{"compound": "F_O in amorphous In-Ga-Zn-O (In:Ga:Zn = 2:1:2)", "system": "O site, originally CN = 3 with r(O–Ga) = 1.82, 1.85 Å and r(O–Zn) = 1.98 Å, E_C − E_F = 0, w.r.t. ½F2 and ½O2", "method": "HSE06 (relaxed in HSE06)", "remark": "a learned potential made the glass; not checked against measurements; one site in one model; includes a lasting rearrangement of the glass", "defect formation energy, q = -1 [eV]": 0.91}
{"compound": "NH2* on Ru(0001) at an EtCp precoverage of 1.9 nm⁻²", "system": "supercell area of 1.59 nm²", "method": "rev-vdW-DF2", "remark": "this method missed its lab check on clean surfaces", "formation energy referenced to gas-phase NH3 and H2 [eV]": -0.52}
{"compound": "N on O's site in amorphous In-Zn oxide (In:Zn = 1:1)", "system": "at an O site originally bonded to Zn at 1.86 Å, Zn at 1.88 Å, In at 2.07 Å, Fermi level at the conduction band minimum, against ½N2 and ½O2", "method": "r²SCAN", "remark": "a learned potential made the glass; not checked against measurements, and a related check on crystals missed; one site in one model", "defect formation energy, q = +1 [eV]": 4.99, "defect formation energy, q = -1 [eV]": 4.34}
{"compound": "Ti(N(CH3)2) adsorbed on Si-terminated TiSi(210) (axes b < c < a)", "method": "r2SCAN+rVV10//rev-vdW-DF2", "remark": "the same calculation in rev-vdW-DF2 missed its lab check", "reaction energy to form it from solid titanium and gaseous CH4, NH3 and H2 [eV]": 1.37}
{"compound": "interstitial Cl in amorphous InGaZnO4 of low density (5.53 g/cm³)", "system": "at a site where it rests at charge -1 as a chloride ion, with Cl bonded to Zn at 2.27 Å, Zn at 2.49 Å, Fermi level at the conduction band minimum, against ½Cl2", "method": "HSE06", "remark": "a learned potential made the glass; not checked against measurements; one site in one model", "defect formation energy, q = -1 [eV]": -1.44}
{"compound": "Mo(CO)3(ads) on O-precovered Mo(110) with an O areal density of 11.4 × 10^14 cm⁻²", "system": "supercell area of 1.75 nm²", "method": "optB88-vdW//rev-vdW-DF2", "remark": "the same calculation in rev-vdW-DF2 missed its lab check on clean surfaces; the layer rearranges into a higher form than its reference, and a lower one may exist; the layer has a lower arrangement that the search missed", "reaction energy to form it from solid molybdenum and gaseous CH4, H2O and H2 [eV]": 4.94}
{"compound": "N_O in a-In2O3", "system": "O position with first-shell In at 2.09, 2.10, 2.17 Å in the undefected host, E_F at the CB minimum, (1/2)N2 and (1/2)O2 as energy references", "method": "HISS", "remark": "a learned potential made the glass; not checked against measurements, and a related check on crystals missed; one site in one model", "defect formation energy, q = +1 [eV]": 6.14, "defect formation energy, q = -1 [eV]": 4.63}
{"compound": "Al(CH3CH(CH2)CH3)3Cl adsorbed on Al-terminated θ-CuAl2(001)", "method": "r2SCAN+rVV10//rev-vdW-DF2", "remark": "the same calculation in rev-vdW-DF2 missed its lab check", "reaction energy to form it from solid aluminum and gaseous CH4, HCl and H2 [eV]": 5.68}
{"compound": "CH on the (111) surface of rhodium precovered with 3.0 CHC species per nm²", "system": "supercell area of 1.01 nm²", "method": "optB88-vdW//rev-vdW-DF2", "remark": "the same calculation in rev-vdW-DF2 missed its lab check on clean surfaces", "formation energy referenced to gas-phase CH4 and H2 [eV]": 0.72, "ΔE_ads relative to the clean surface (positive = weaker adsorption) [eV]": 0.06}
{"compound": "adsorbed CHCHCHCHCH on Co(0001)", "method": "r2SCAN+rVV10//rev-vdW-DF2", "remark": "the same calculation in rev-vdW-DF2 missed its lab check", "formation energy referenced to gas-phase CH4 and H2 [eV]": 5.12}
{"compound": "F on O's site in amorphous In-Ga oxide (In:Ga = 1:2)", "system": "at an O site originally bonded to Ga at 1.89 Å, Ga at 2.10 Å, In at 2.21 Å, In at 2.24 Å, Fermi level at the conduction band minimum, against ½F2 and ½O2", "method": "r²SCAN", "remark": "a learned potential made the glass; not checked against measurements; one site in one model", "defect formation energy, q = +1 [eV]": -1.17}
{"compound": "cyclo[CH(Si)CHCHCHCH] adsorbed on Si-terminated hexagonal MoSi2(10-11)", "method": "rev-vdW-DF2", "remark": "this method missed its lab check", "formation energy referenced to gas-phase SiH4, CH4 and H2 [eV]": 4.11}
{"compound": "Ti(NH2)F4 adsorbed on TiN(100) exposing both N and Ti atoms", "method": "r2SCAN+rVV10//rev-vdW-DF2", "remark": "the same calculation in rev-vdW-DF2 missed its lab check", "reaction energy to form it from solid titanium and gaseous HF, NH3 and H2 [eV]": -10.61}
{"compound": "O vacancy in the vicinity of the a-InGaZnO4/a-HfO2 interface", "system": "2.7 Å deep in a-InGaZnO4 from interface 1, bonded to 1 Ga, 1 In and 1 Zn, for E_F at the valence band edge of a-InGaZnO4 and O2 molecules as the reservoir", "method": "HISS", "remark": "one site in one model; not checked against measurements", "formation energy (q = +1) [eV]": 0.25, "formation energy (q = 0) [eV]": 3.38}
{"compound": "adsorbed Ni(CH2CHCH) on Si-terminated NiSi2(111)", "method": "rev-vdW-DF2", "remark": "this method missed its lab check", "energy of formation from Ni(s), CH4(g) and H2(g) [eV]": 2.81}
{"compound": "Ir(cyclo[CH2CH2CHCHCH2CHCHCH])(EtCp) adsorbed on Al/Ir-terminated IrAl(110)", "method": "rev-vdW-DF2", "remark": "this method missed its lab check", "energy of formation from Ir(s), CH4(g) and H2(g) [eV]": 13.54}
{"compound": "WSi2", "space_group": "I4/mmm", "system": "neutral Si vacancy", "method": "optB86b-vdW on r2SCAN geometries", "remark": "not checked against measurements; may not be converged with the cell's size", "formation energy referenced to bulk Si [eV]": 1.94}
{"compound": "incoming H atom adsorbed on Ir(111) with 7.8 Si per nm² already on the surface", "system": "supercell area of 1.03 nm²", "method": "rev-vdW-DF2", "remark": "this method missed its lab check on clean surfaces", "reaction energy of formation from gaseous H2 [eV]": -0.45, "ΔE_ads relative to the clean surface (positive = weaker adsorption) [eV]": 0.05}
{"compound": "cyclo[C(CHCH)CHCHCHCH]/RuAl(100) adsorption system (Al-terminated surface)", "method": "rev-vdW-DF2", "remark": "this method missed its lab check", "formation energy referenced to gas-phase CH4 and H2 [eV]": 7.21}
{"compound": "F_i defect in amorphous In-Ga-Zn oxide, cation ratio In:Ga:Zn = 4:1:1", "system": "site of a threefold-coordinated fluoride anion at charge -1, F bound to Zn at 2.01 and 2.15 Å and In at 2.26 Å, E_F at the bottom of the conduction band, ½F2 reference", "method": "HSE06", "remark": "a learned potential made the glass; not checked against measurements; one site in one model", "defect formation energy, q = -1 [eV]": -3.05}
{"compound": "one added water molecule (whole or as two hydroxyls) in amorphous In-Zn oxide (In:Zn = 1:2)", "system": "at a site beside a void where it rests at charge 0 as two hydroxyls, with O bonded to Zn at 2.07 Å, Zn at 2.09 Å, In at 2.19 Å, and O bonded to Zn at 2.17 Å, In at 2.20 Å, Zn at 2.21 Å, Fermi level at the conduction band minimum, against water vapour", "method": "HSE06 (relaxed in HSE06)", "remark": "a learned potential made the glass; not checked against measurements, and a related check on crystals missed; without dispersion; one site in one model", "defect formation energy, q = 0 [eV]": -0.71}
{"compound": "WHOF3 adsorbed on W(110)", "method": "r2SCAN+rVV10//rev-vdW-DF2", "remark": "the same calculation in rev-vdW-DF2 missed its lab check; some starts fell apart, so it may be short-lived", "reaction energy to form it from solid tungsten and gaseous HF, H2O and H2 [eV]": -4.82}
{"compound": "Cl_O in amorphous In-Ga-Zn-O (In:Ga:Zn = 5:1:3)", "system": "replacing O that had bonds to Zn (1.99 and 2.12 Å) and In (2.08 and 2.19 Å), n-type limit (E_F at CBM), ½Cl2 and ½O2 reservoirs", "method": "HISS", "remark": "a learned potential made the glass; not checked against measurements; one site in one model; may include the glass's own relaxation", "defect formation energy, q = +1 [eV]": 1.64}
{"compound": "SiCl2F adsorbed on RhSi(011) (MnP type, b < a < c setting) with Si termination", "method": "optB88-vdW//rev-vdW-DF2", "remark": "the same calculation in rev-vdW-DF2 missed its lab check; some starts fell apart, so it may be short-lived", "formation energy (gas-phase reference states: HF, SiH4, HCl, H2) [eV]": -4.13}
{"compound": "CNH2 adsorbed on CoSi(100) exposing both Co and Si atoms", "method": "r2SCAN+rVV10//rev-vdW-DF2", "remark": "the same calculation in rev-vdW-DF2 missed its lab check; the slab's lower magnetic state isn't used", "formation energy referenced to gas-phase CH4, NH3 and H2 [eV]": 1.79}
{"compound": "interstitial O2 in an amorphous In–Ga–Zn oxide with atomic ratio In:Ga:Zn = 1:4:1", "system": "at a site beside a void where it rests at charge 0 as a triplet O2 molecule, with O bonded to Zn at 2.37 Å, and O bonded to Zn at 2.50 Å, Fermi level at the conduction band minimum, against O2 gas", "method": "HISS", "remark": "a learned potential made the glass; not checked against measurements, and a related check on crystals missed; without dispersion; one site in one model", "defect formation energy, q = 0 [eV]": 0.82, "defect formation energy, q = -1 [eV]": -0.60, "defect formation energy, q = -2 [eV]": -1.27}
{"compound": "CH3N(C)CH2CH2NCH2 adsorbed on NiAl(110) exposing both Al and Ni atoms", "method": "optB88-vdW//rev-vdW-DF2", "remark": "the same calculation in rev-vdW-DF2 missed its lab check", "formation energy referenced to gas-phase CH4, NH3 and H2 [eV]": 5.86}
{"compound": "Cl_O in a-Ga2O3", "system": "averaged over sites, E_F = CBM, ½Cl2 and ½O2 references", "method": "HSE06 (relaxed in HSE06)", "remark": "a learned potential made the glass; not checked against measurements", "defect formation energy, q = +1 [eV]": 3.66, "defect formation energy, q = -1 [eV]": 3.49}
{"compound": "substitutional F on the O site in amorphous In-Ga-O (In:Ga = 3:1)", "system": "Fermi level at the conduction band edge, reference states ½F2 and ½O2, oxygen site with original nearest neighbors Ga (1.82 Å) and In (2.23, 2.24 Å)", "method": "r²SCAN", "remark": "a learned potential made the glass; not checked against measurements; one site in one model", "defect formation energy, q = +1 [eV]": -1.17}
{"compound": "amorphous indium gallium oxide (In:Ga = 2:1 in atomic ratio) with interstitial oxygen", "system": "at a site where it rests at charge 0 as a peroxide ion, with O bonded to Ga at 1.98 Å, In at 2.30 Å, In at 2.32 Å, and O bonded to Ga at 2.13 Å, In at 2.13 Å, Fermi level at the conduction band minimum, against ½O2", "method": "HISS", "remark": "a learned potential made the glass; not checked against measurements, and a related check on crystals missed; one site in one model", "defect formation energy, q = 0 [eV]": 1.15, "defect formation energy, q = -2 [eV]": -1.78}
{"compound": "Ta(N(CH3)2)5(NH2) adsorbed on N-terminated ε-TaN(10-11)", "method": "optB88-vdW//rev-vdW-DF2", "remark": "the same calculation in rev-vdW-DF2 missed its lab check; some starts fell apart, so it may be short-lived", "reaction energy to form it from solid tantalum and gaseous CH4, NH3 and H2 [eV]": 4.55}
{"compound": "CH2CH(O)CH2NC adsorbed on Ni-terminated δ-Ni2Si(100) (axes b < a < c)", "method": "r2SCAN+rVV10//rev-vdW-DF2", "remark": "the same calculation in rev-vdW-DF2 missed its lab check", "formation energy (gas-phase reference states: CH4, NH3, H2O, H2) [eV]": 5.17}